First-principles data

When W2ZnS4 in Fd-3m, No. 227 is calculated with r²SCAN, the formation energy is -0.43 eV/atom.
We ran MACE-MPA-0 (machine-learned potential) on Co6N in P-31m, No. 162 and found that its volume is 10.1 Å³/atom.
We ran r²SCAN on IrLiIn2 in Fm-3m, No. 225 and found that its formation energy is -0.40 eV/atom.
When L12 ZrPt3 in Pm-3m is calculated with vdW-DF2, the density of states within about 0.2 eV of the Fermi level is 0.313 states/eV per atom and the mean Fermi velocity is 2.630 10⁵ m/s.